First-principles data

When interstitial Mo in silicon carbodiimide nitride (Aea2) is calculated with r2SCAN, the distance from the Mo atom to its nearest neighbour, C (charge -3) is 2.10 Å and the distance from the Mo atom to its nearest neighbour, C (charge -4) is 2.05 Å.